Simulation summary

When an O atom (neighbours Ga at 1.89 Å (which has 4 O), Ga at 1.97 Å (4 O), Ga at 2.02 Å (4 O); 2.01 Å from the defect) at an O vacancy (charge +1; the missing O was bonded to 3 Ga; nearest metals Ga at 1.9 Å, Ga at 2.2 Å, Ga at 3.1 Å, Ga at 3.1 Å and Ga at 3.2 Å) in amorphous Ga2O3 is calculated with r2SCAN (remark: not checked against measurements; a learned potential made the glass; this form is never the stable one in HSE06), the ¹⁷O a_iso is -106 MHz, the smallest-magnitude ¹⁷O A-tensor principal component is -91.0 MHz, the ¹⁷O hyperfine tensor eigenvalue of second-largest magnitude is -91.0 MHz and the largest-magnitude ¹⁷O A-tensor principal component is -136 MHz.
We ran r2SCAN on an O atom (neighbours Ga at 1.87 Å (which has 4 O), Ga at 1.93 Å (3 O), Zn at 2.09 Å (5 O), Zn at 2.16 Å (4 O); 2.83 Å from the defect) at an O vacancy (charge +1; the missing O was bonded to 2 Ga and 1 Zn; nearest metals Ga at 1.9 Å, Zn at 2.2 Å, Ga at 2.7 Å, Ga at 3.1 Å and Ga at 3.3 Å) in amorphous gallium zinc oxide with an atomic Ga:Zn ratio of 2:1 (remark: not checked against measurements; a learned potential made the glass; this form is never the stable one in HSE06) and found that its ¹⁷O a_iso is -68.5 MHz, its smallest-magnitude ¹⁷O A-tensor principal component is -58.6 MHz, its ¹⁷O hyperfine tensor eigenvalue of second-largest magnitude is -58.8 MHz and its largest-magnitude ¹⁷O A-tensor principal component is -88.2 MHz.
When an O atom (neighbours Ga at 1.92 Å (which has 3 O), Zn at 1.96 Å (4 O), In at 2.06 Å (5 O), In at 2.31 Å (5 O); 2.42 Å from the defect) at an O vacancy with one H 2.9 Å away (charge 0; as H on metal; the missing O was bonded to 2 In, 1 Ga and 1 Zn; the metals nearest to the vacant site are Ga at 1.6 Å, In at 2.2 Å, In at 2.3 Å, Zn at 2.4 Å and Ga at 3.2 Å) in amorphous In-Ga-Zn-O (In:Ga:Zn = 3:1:1) is calculated with HSE06 on r²SCAN geometries (remark: not checked against measurements; a learned potential made the glass; the structure isn't a minimum in HSE06; it may ionize in a larger cell; this form is never the stable one in HSE06), the ¹⁷O a_iso is -66.5 MHz, the smallest-magnitude ¹⁷O A-tensor principal component is -52.3 MHz, the ¹⁷O hyperfine tensor eigenvalue of second-largest magnitude is -52.4 MHz and the largest-magnitude ¹⁷O A-tensor principal component is -94.7 MHz.
We ran LAK on r²SCAN geometries on an O atom (neighbours Zn at 2.03 Å (which has 4 O), In at 2.14 Å (3 O), In at 2.17 Å (5 O), In at 2.21 Å (6 O); 3.26 Å from the defect) at an O vacancy with one H 2.7 Å away (charge 0; as H on metal; the missing O was bonded to 2 In and 2 Zn; the metals nearest to the vacant site are In at 2.0 Å, Zn at 2.0 Å, In at 2.2 Å, Zn at 2.7 Å and Ga at 3.6 Å) in amorphous In-Ga-Zn oxide (In:Ga:Zn = 5:1:6) (remark: not checked against measurements; a learned potential made the glass; this form is never the stable one in HSE06) and found that its ¹⁷O a_iso is -44.4 MHz, its smallest-magnitude ¹⁷O A-tensor principal component is -35.6 MHz, its ¹⁷O hyperfine tensor eigenvalue of second-largest magnitude is -35.9 MHz and its largest-magnitude ¹⁷O A-tensor principal component is -61.8 MHz.
We ran LAK on r²SCAN geometries on an O atom (neighbours Ga at 1.80 Å (which has 3 O), In at 2.10 Å (6 O), In at 2.24 Å (7 O); 2.86 Å from the defect) at an O vacancy with one H 2.4 Å away (charge 0; as H on metal; the missing O was bonded to 2 In and 1 Ga; the metals nearest to the vacant site are Ga at 1.7 Å, In at 2.0 Å, In at 2.6 Å, In at 3.1 Å and Ga at 3.5 Å) in amorphous In-Ga oxide (In:Ga = 1:2) (remark: not checked against measurements; a learned potential made the glass; this form is never the stable one in HSE06) and found that its ¹⁷O a_iso is -50.6 MHz, its smallest-magnitude ¹⁷O A-tensor principal component is -39.8 MHz, its ¹⁷O hyperfine tensor eigenvalue of second-largest magnitude is -40.1 MHz and its largest-magnitude ¹⁷O A-tensor principal component is -71.9 MHz.
We ran LAK on r²SCAN geometries on an O atom (neighbours Zn at 1.89 Å (which has 3 O), Zn at 1.93 Å (4 O), Zn at 2.06 Å (5 O), Zn at 2.14 Å (5 O); 2.22 Å from the defect) at an O vacancy with one H 3.5 Å away (charge 0; as H on metal; the missing O was bonded to 1 Ga and 3 Zn; the metals nearest to the vacant site are Zn at 1.6 Å, Zn at 2.0 Å, Zn at 2.0 Å, Zn at 2.2 Å and Zn at 3.2 Å) in amorphous In-Ga-Zn-O (In:Ga:Zn = 2:1:3) (remark: not checked against measurements; a learned potential made the glass; this form is never the stable one in HSE06) and found that its ¹⁷O a_iso is -30.9 MHz, its smallest-magnitude ¹⁷O A-tensor principal component is -21.6 MHz, its ¹⁷O hyperfine tensor eigenvalue of second-largest magnitude is -21.9 MHz and its largest-magnitude ¹⁷O A-tensor principal component is -49.0 MHz.
When an O atom (neighbours Zn at 1.90 Å (which has 2 O), Zn at 2.00 Å (4 O), Zn at 2.07 Å (4 O), In at 2.12 Å (5 O); 2.78 Å from the defect) at an O vacancy holding one H (charge 0; as H on metal; the missing O was bonded to 1 In and 3 Zn; nearest metals Zn at 2.0 Å, Zn at 2.3 Å, Zn at 2.3 Å, In at 2.4 Å and Zn at 2.7 Å) in amorphous indium zinc oxide with an atomic In:Zn ratio of 1:2 is calculated with LAK on r²SCAN geometries (remark: not checked against measurements; a learned potential made the glass; it may ionize in a larger cell; this form is never the stable one in HSE06), the ¹⁷O a_iso is -74.0 MHz, the smallest-magnitude ¹⁷O A-tensor principal component is -60.0 MHz, the ¹⁷O hyperfine tensor eigenvalue of second-largest magnitude is -60.0 MHz and the largest-magnitude ¹⁷O A-tensor principal component is -101 MHz.
When an O atom (neighbours Zn at 1.94 Å (which has 4 O), Zn at 1.96 Å (3 O), Zn at 1.99 Å (4 O), Zn at 1.99 Å (4 O); 2.91 Å from the defect) at an O vacancy holding one H (charge 0; as H on metal; the missing O was bonded to 4 Zn; nearest metals Zn at 2.0 Å, Zn at 2.0 Å, Zn at 2.1 Å, Zn at 2.3 Å and Zn at 3.5 Å) in amorphous gallium zinc oxide with an atomic Ga:Zn ratio of 1:5 is calculated with r2SCAN (remark: not checked against measurements; a learned potential made the glass; it may ionize in a larger cell; this form is never the stable one in HSE06), the ¹⁷O a_iso is -54.6 MHz, the smallest-magnitude ¹⁷O A-tensor principal component is -48.5 MHz, the ¹⁷O hyperfine tensor eigenvalue of second-largest magnitude is -48.9 MHz and the largest-magnitude ¹⁷O A-tensor principal component is -66.3 MHz.
When an O atom (neighbours Ga at 1.83 Å (which has 4 O), Ga at 1.86 Å (4 O), Zn at 2.09 Å (3 O); 3.44 Å from the defect) at an O vacancy holding one H (charge 0; as H on metal; the missing O was bonded to 1 Ga and 3 Zn; nearest metals Zn at 1.8 Å, Ga at 1.9 Å, Zn at 1.9 Å, Zn at 2.0 Å and Zn at 3.7 Å) in amorphous gallium zinc oxide with an atomic Ga:Zn ratio of 1:1 is calculated with LAK on r²SCAN geometries (remark: not checked against measurements; a learned potential made the glass; it may ionize in a larger cell; this form is never the stable one in HSE06), the ¹⁷O a_iso is -90.0 MHz, the smallest-magnitude ¹⁷O A-tensor principal component is -83.0 MHz, the ¹⁷O hyperfine tensor eigenvalue of second-largest magnitude is -83.0 MHz and the largest-magnitude ¹⁷O A-tensor principal component is -104 MHz.
We ran LAK on r²SCAN geometries on an O atom (neighbours Ga at 1.87 Å (which has 4 O), Zn at 1.95 Å (4 O), In at 2.11 Å (3 O); 3.5 Å from the defect) at an O vacancy holding one H (charge 0; as H on metal; the missing O was bonded to 1 In, 1 Ga and 2 Zn; nearest metals In at 1.6 Å, Zn at 2.3 Å, Zn at 2.4 Å, Ga at 2.4 Å and Ga at 3.5 Å) in amorphous In-Ga-Zn-O (In:Ga:Zn = 1:1:2) (remark: not checked against measurements; a learned potential made the glass; this form is never the stable one in HSE06) and found that its ¹⁷O a_iso is -68.1 MHz, its smallest-magnitude ¹⁷O A-tensor principal component is -55.0 MHz, its ¹⁷O hyperfine tensor eigenvalue of second-largest magnitude is -55.7 MHz and its largest-magnitude ¹⁷O A-tensor principal component is -93.5 MHz.
When an O atom (neighbours Ga at 1.88 Å (which has 3 O), Zn at 1.93 Å (4 O), Zn at 2.00 Å (5 O), Zn at 2.09 Å (4 O); 2.92 Å from the defect) at an O vacancy holding one H (charge 0; as H on metal; the missing O was bonded to 1 Ga and 2 Zn; nearest metals Zn at 1.7 Å, Ga at 1.9 Å, Zn at 2.3 Å, Zn at 3.2 Å and Zn at 3.4 Å) in amorphous gallium zinc oxide with an atomic Ga:Zn ratio of 1:2 is calculated with r2SCAN (remark: not checked against measurements; a learned potential made the glass; it may ionize in a larger cell; this form is never the stable one in HSE06), the ¹⁷O a_iso is -66.0 MHz, the smallest-magnitude ¹⁷O A-tensor principal component is -56.8 MHz, the ¹⁷O hyperfine tensor eigenvalue of second-largest magnitude is -57.1 MHz and the largest-magnitude ¹⁷O A-tensor principal component is -84.2 MHz.
We ran r2SCAN on an O atom (neighbours Ga at 1.94 Å (which has 4 O), Zn at 2.05 Å (4 O), In at 2.11 Å (6 O); 2.52 Å from the defect) at an O vacancy holding one H (charge 0; as H on metal; the missing O was bonded to 2 In and 1 Ga; nearest metals Ga at 1.6 Å, In at 1.7 Å, Ga at 3.3 Å, In at 3.4 Å and Zn at 3.5 Å) in amorphous In-Ga-Zn-O (In:Ga:Zn = 2:1:2) (remark: not checked against measurements; a learned potential made the glass; it may ionize in a larger cell; this form is never the stable one in HSE06) and found that its ¹⁷O a_iso is -45.3 MHz, its smallest-magnitude ¹⁷O A-tensor principal component is -33.9 MHz, its ¹⁷O hyperfine tensor eigenvalue of second-largest magnitude is -34.3 MHz and its largest-magnitude ¹⁷O A-tensor principal component is -67.8 MHz.